Calculated properties

PBEsol+U run on ordered Zn₂Si₂Bi₃Sb₀.₅P₀.₅ (P1, No. 1) (remark: doubtful: it includes the strain energy of another functional's geometry) finished: energy of mixing ΔE_mix (reference states: Zn₂Si₂Bi₃Sb and Zn₂Si₂Bi₃P, both in space group C2) = 7.597 meV per atom